Simulation summary

Q: What does r²SCAN give for Ga3Cu2Zr2 in Cmcm, orthorhombic?
A: The L* value is 77, the a* is 1, the CIE b* is 5 and the C*ab is 5.

Q: What does r²SCAN give for Ce4B2N5 in C2/m, monoclinic?
A: The volume dependence of the magnetic moment, ∂ln m/∂ln V is 1.96 and the B is 135 GPa.

Task: estimate the r²SCAN+rVV10 result for WTlNaS4 in P21/m, monoclinic.
Answer: dNN(W–S) 2.18 Å, dNN(Na–S) 2.92 Å and dNN(Tl–S) 3.21 Å

Q: What does r²SCAN+rVV10 shifted to the HSE06 gap give for InCl4 in C2/m, monoclinic?
A: The direct-transition absorption onset at α = 1 × 10⁴ cm⁻¹ is 5.16 eV, the theoretical E_onset − Eg is 0.90 eV, the direct-transition absorption onset at α = 10 × 10⁴ cm⁻¹ is 6.12 eV, the direct contribution to the absorption coefficient at 589 nm is 0.00 per μm and the ideal solar cell efficiency η (thickness L = 0.5 μm, direct absorption) is 0.0 %.